Bi3TiNbO9(001) surface (P21, no. 4) | r2SCAN+rVV10 | surface energy γ: 1.00 J/m^2
Bi2Mg4O9(0001) surface (P-3c1, no. 165) | r²SCAN | surface energy γ: 1.27 J/m^2
SmZnSb2(111) surface (C2221, no. 20) | r²SCAN | surface energy γ: 0.50 J/m^2
Ni4Si(001) surface (Cmmm, no. 65) | r²SCAN | surface energy γ: 2.48 J/m^2
BaS3(111) surface (P-421m, no. 113) | r2SCAN+rVV10 | surface energy γ: 0.54 J/m^2
Cu2Al2SeS3 (C2), (11-1) surface | r²SCAN | surface energy γ: 0.58 J/m^2
KAlSb4(001) surface (Pnma, no. 62) | r²SCAN (remark: may be polar) | surface energy γ: 0.46 J/m^2
Ta2MnAl3(10-10) surface (P63/mmc, no. 194) | r²SCAN | surface energy γ: 2.05 J/m^2
Hf3As2(100) surface (Pnma, no. 62) | r²SCAN | surface energy γ: 1.60 J/m^2
Y4Pd3Ga16(112) surface (P4/mmm, no. 123) | GGA-PBEsol | surface energy γ: 1.18 J/m^2
VFe14Al(101) surface (Cmmm, no. 65) | r²SCAN | surface energy γ: 2.61 J/m^2
SrLaCuS3(301) surface (Pnma, no. 62) | r²SCAN | surface energy γ: 0.66 J/m^2